Within r2SCAN+rVV10, the TiN/o-Hf0.5Zr0.5O2/TiN stack in short circuit ((001)-oriented Pca2_1 film, N-terminated (111) electrodes) (8 cation planes thick, ordered alloy, rock-salt TiN strained to fit the film, abrupt single-domain model, polarization counted from cubic fluorite, with 1/2 O removed for each outermost cation at its top interface, polarized toward the top interface, planes counted from the interface that the polarization points away from) (remark: not checked against measurements; an electrode reconstructed) is found to have a layer-averaged cation Bader charge (cation layer 7) of 2.66 e and a layer-averaged cation Bader charge (cation layer 8) of 2.54 e.